DFT results

BeSb₂ [C2/c] was studied in r2SCAN+rVV10, where its bulk modulus equals 57 GPa.
Within r²SCAN, AlAg₂ [Cm] is found to have a bulk modulus of 107 GPa.
NaPbAs [P63mc] was studied in r2SCAN+rVV10, where its bulk modulus equals 26 GPa.
Within r²SCAN, Ba2Pt6InGe [C2/m] is found to have a bulk modulus of 95 GPa.
Al₂BaSi₂ [Pnma] was studied in r²SCAN, where its bulk modulus equals 62 GPa.
Within r²SCAN, WTi₂Ge₂ [P4/mbm] is found to have a bulk modulus of 177 GPa.
Within r²SCAN, Y4Al2O9 [P21/c] is found to have a bulk modulus of 143 GPa.
Na₄Ge₂Te₅ [P1̄] was studied in r2SCAN+rVV10, where its bulk modulus equals 20 GPa.